Computed values

| compound | space group | system | functional | remark | result |
|---|---|---|---|---|---|
| LaSc₃O₆ | R3 | - | DD-r2SCANH | - | calculated minimum direct band gap 6.984 eV |
| Cd₄SnS₅ | I4/mmm | - | PBEsol | - | mean density of states in a window of roughly ±0.2 eV centred on E_F 0.128 states/eV per atom |
| NbWMoO₉ | P3m1 | - | r2SCAN | - | formation energy per atom -2.2 eV/atom |
| HfSe₂ | R-3m | -3% biaxial strain in the (0001) plane | HSE06+D3 | - | out-of-plane strain ε_⊥ for the (0001) orientation 1.190 % |
| Ba2SrMg2P4 | C2/m | - | PBEsol | - | lowest zone-center optical phonon frequency (negative if imaginary) 71.70 cm⁻¹ |
| tetragonal PbTiO₃ | - | +4.5% biaxial strain in the (110) plane, other dimensions held | PBEsol | - | energy relative to the unstrained structure 31.16 meV/atom; average in-plane normal stress (+ tensile, − compressive) 7.862 GPa |
| ScPt2Zn3 | Cmmm | - | r2SCAN | - | volume per atom 16 Å3/atom |
| CdIn₂SnAs₄ | I-42m | - | HSE06 | - | electron band mass 0.02 mₑ |
| ordered Cs₀.₅Rb₁.₅Se | P-4m2 | - | PBEsol | - | maximum zone-centre phonon frequency ω_max of the modelled cell 107.0 cm⁻¹ |
| Cd₃Pd | I4/mmm | - | PBEsol | - | electrical resistivity at 300 K 7 μΩ-cm |
| SnPtMo₂S₈ | P-6m2 | - | BEEF-vdW | doubtful: it relaxed to a cell whose proportions differ from the given one's by over 8% | volume per atom 21 Å3/atom |
| Ni5SiAs | P4/mmm | -1% uniaxial strain along [001] | HSE03 | - | volume per atom 12 Å3/atom |
| TiPdRhGa | I-4m2 | - | PET-OMAD-S (machine-learned potential) | - | volume per atom 14 Å3/atom |
| Ni₂BiPTe₂ | Pm | - | PBEsol+DMFT | - | maximum dynamically screened moment of a d shell in the paramagnetic state 0.041 Bohr magnetons; largest instantaneous d-shell magnetic moment 0.998 Bohr magnetons; mass enhancement factor 1.088 |
| BaSrZnMoO₆ | F-43m | - | LDA | - | Voigt-Reuss-Hill Poisson ratio ν_VRH 0.292; longitudinal wave velocity of the polycrystalline aggregate 6.415 km/s; polycrystalline transverse sound velocity 3.478 km/s; Debye temperature Θ_D from the average sound velocity 498.5 K |
| HfIrRhNi | Pmmm | - | mBEEF | - | formation energy per atom -0.7 eV/atom |